Calculated properties

Task: estimate the HSE06 on r2SCAN geometries result for an O atom (bonded to 3 In and 1 Ga; to 2 In and 1 Ga without the defect; 3.15 Å from the defect) at interstitial H (charge -1; as H on metal; nearest metals Zn at 1.8 Å, In at 1.8 Å, In at 2.6 Å, In at 3.2 Å and Ga at 3.3 Å) in amorphous InGaZnO₄ (a-InGaZnO₄) (remark: such values missed their lab check; a learned potential made the glass; usually not the lowest form at this charge; includes a lasting rearrangement of the glass).
Answer: ¹⁷O quadrupole coupling constant (C_Q) 2.82 MHz

Q: What does HSE06 on r2SCAN geometries give for an O atom (bonded to 3 In and 1 Zn at 2.02 to 2.21 Å) in amorphous mixed oxide of indium, gallium and zinc in the atomic proportions 2:1:1 (quenched structure 1, no defects) (remark: such values missed their lab check; a learned potential made the glass)?
A: The ¹⁷O quadrupole coupling constant (C_Q) is 2.10 MHz.

Task: estimate the HSE06 on r2SCAN geometries result for an O atom (bonded to 3 In and 1 Zn; 3.86 Å from the defect) at interstitial H (charge -1; as a hydroxyl; nearest metals Zn at 2.2 Å, In at 2.4 Å, In at 2.6 Å, In at 2.7 Å and Ga at 3.0 Å) in amorphous mixed oxide of indium, gallium and zinc in the atomic proportions 3:1:2 (remark: such values missed their lab check; a learned potential made the glass; metals trap two of the electrons, and in HSE06 such forms are almost never as stable as charge +1).
Answer: ¹⁷O quadrupole coupling constant (C_Q) 3.65 MHz

Q: What does HSE06 on r2SCAN geometries give for an O atom (bonded to 4 In; 3.34 Å from the defect) at an O vacancy (charge 0; the missing O was bonded to 4 In; nearest metals In at 1.9 Å, In at 2.0 Å, In at 2.6 Å, In at 2.6 Å and In at 3.6 Å) in amorphous In-Ga-Zn oxide (In:Ga:Zn = 3:1:1) (remark: such values missed their lab check; a learned potential made the glass)?
A: The ¹⁷O quadrupole coupling constant (C_Q) is 2.86 MHz.

Task: estimate the DFT (r2SCAN) result for an O atom (bonded to 2 In and 2 Zn; 2.30 Å from the defect) at an O vacancy (charge +2; the missing O was bonded to 1 In and 3 Zn; nearest metals Zn at 2.0 Å, Zn at 2.0 Å, Zn at 2.3 Å, In at 2.4 Å and In at 3.3 Å) in amorphous mixed oxide of indium, gallium and zinc in the atomic proportions 1:1:2 (remark: such values missed their lab check; a learned potential made the glass; includes a lasting rearrangement of the glass).
Answer: ¹⁷O quadrupole coupling constant (C_Q) -2.21 MHz and electric field gradient asymmetry parameter 0.68

Q: What does LAK on r2SCAN geometries give for an O atom (bonded to 2 In and 1 Ga; 2.89 Å from the defect) at an O vacancy holding two H (charge +2; as one H on metal and a hydroxyl; the missing O was bonded to 1 In and 2 Ga; nearest metals In at 1.8 Å, Ga at 1.8 Å, Ga at 2.7 Å, Ga at 2.9 Å and Ga at 3.5 Å) in amorphous In-Ga oxide (In:Ga = 3:1) (remark: such values missed their lab check; a learned potential made the glass)?
A: The ¹⁷O quadrupole coupling constant (C_Q) is -4.84 MHz.

Task: estimate the LAK on r2SCAN geometries result for an O atom (bonded to 1 In, 1 Ga and 1 Zn; to 2 In, 1 Ga and 1 Zn without the defect; 3.17 Å from the defect) at an O vacancy (charge +2; the missing O was bonded to 2 In and 1 Zn; nearest metals Zn at 2.0 Å, In at 2.4 Å, In at 2.6 Å, In at 3.1 Å and Zn at 3.1 Å) in amorphous mixed oxide of indium, gallium and zinc in the atomic proportions 4:2:3 (remark: such values missed their lab check; a learned potential made the glass).
Answer: ¹⁷O quadrupole coupling constant (C_Q) 1.25 MHz

Task: estimate the HSE06 on r2SCAN geometries result for an O atom (neighbours Ga at 1.80 Å (which has 4 O), In at 2.11 Å (5 O), In at 2.17 Å (5 O); 1.6 Å from the defect) at an O vacancy (charge +2; the missing O was bonded to 2 In, 1 Ga and 1 Zn; nearest metals Zn at 2.0 Å, Ga at 2.4 Å, In at 2.4 Å, In at 2.4 Å and Zn at 3.2 Å) in amorphous In-Ga-Zn oxide (In:Ga:Zn = 2:1:2) (remark: such values missed their lab check; a learned potential made the glass; includes a lasting rearrangement of the glass).
Answer: ¹⁷O quadrupole coupling constant (C_Q) 4.13 MHz and electric field gradient asymmetry parameter 0.73

Q: What does HSE06 on r2SCAN geometries give for an O atom (bonded to 3 In; 2.89 Å from the defect) at interstitial H (charge -1; as H on metal; nearest metals In at 1.8 Å, In at 2.0 Å, In at 2.8 Å, In at 3.2 Å and In at 3.3 Å) in amorphous In2O3 (remark: such values missed their lab check; a learned potential made the glass; usually not the lowest form at this charge)?
A: The ¹⁷O quadrupole coupling constant (C_Q) is 5.59 MHz.

Q: What does HSE06 on r2SCAN geometries give for an O atom (bonded to 3 In; 3.90 Å from the defect) at interstitial H (charge -1; as H on metal; nearest metals In at 1.8 Å, Ga at 1.8 Å, Zn at 2.8 Å, Ga at 3.0 Å and In at 3.1 Å) in amorphous mixed oxide of indium, gallium and zinc in the atomic proportions 2:3:1 (remark: such values missed their lab check; a learned potential made the glass; usually not the lowest form at this charge)?
A: The ¹⁷O quadrupole coupling constant (C_Q) is 5.71 MHz.